DFT results

the reaction CH3C(C)O* + O* → CH2C(C)O* + OH* on Mo(110) by optB88-vdW//rev-vdW-DF2 (remark: the same calculation in rev-vdW-DF2 missed its lab check) -> activation energy relative to the separately adsorbed reactants 1.52 eV
elementary step cyclo[C(C(CH)(CH3))CHCHC(CH2)CHCH]* + O* -> cyclo[C(C(C)(CH3))CHCHC(CH2)CHCH]* + OH* on the Ru(10-11) surface by r2SCAN+rVV10//rev-vdW-DF2 (remark: the same calculation in rev-vdW-DF2 missed its lab check) -> activation energy relative to the separately adsorbed reactants 1.46 eV